cubic CuGaHfPd [F-43m, No. 216], (110) surface plane, 4.4 Å film
functional: r²SCAN+SOC
work function φ: 4.2 eV

rhombohedral Hf6InN [R-3, No. 148], (11-20) surface plane, 4.2 Å film
functional: DFT-r2SCAN
work function φ: 3.6 eV

rhombohedral Cu2MgPdSc4 [R-3m, No. 166], (11-20) surface plane, 9.3 Å film
functional: DFT-r2SCAN
work function φ: 3.7 eV

Pt5Cu4 [I4/mmm], (100) surface, 4.0 Å film
functional: DFT-PBEsol
work function φ: 5.0 eV

orthorhombic AlTi2 [Pnma, No. 62], (100) surface plane, 10.2 Å film
functional: MS-B86bl
work function φ: 3.6 eV

Ir2Ti2Y, (100) thin film, about 8 Å thick (on the ordered crystal's own axes), with Pt for the outermost Ir
functional: DFT-HSE06
remark: doubtful
work function φ: 3.6 eV

tetragonal Al4CuIr3 [P4/mmm, No. 123], (110) surface plane, 6.3 Å film
functional: DFT-r2SCAN
work function φ: 5.0 eV

orthorhombic Cu3Ga8Pd2 [Cmmm, No. 65], (010) surface plane, 18.4 Å film
functional: DFT-PBEsol
work function φ: 4.5 eV